Simulation summary

formula, system, method, remark, result
"initially bare Ru(10-10), after adsorbing 17.4 S per nm²", "reaction H2S(g) → S(surface) + H2(g), 0.92 nm² cell", RPBE//r²SCAN+rVV10, "r2SCAN+rVV10 missed its lab check; a rebuilt layer, which a real surface needn't reach; r2SCAN+rVV10's magnetism here may be an artefact", "avg. reaction energy, zero to current coverage -0.71 eV"
"HCl-adsorbed a-HfO₂ (7.5 HCl/nm², initially bare surface)", 1.20 nm² cell, r²SCAN+rVV10, "a rebuilt layer, which a real surface needn't reach; from a provisional projection; one patch of a glass that a learned potential made", "ICOHP_avg,before of retained Hf–O back bonds for surface Hf that ends up bonded to 1 added Cl -5.38 eV"